[DFT (PBEsol)] Cs₂KTiF₆ (space group Fm3̄m): spin polarisation near the Fermi level = 100 %, largest spin moment on one atom = 0.801 μB
[MACE-MPA-0 (machine-learned potential)] MoRuSi (space group P6̄m2) (remark: without LO-TO splitting): highest zone-center phonon = 331 cm-1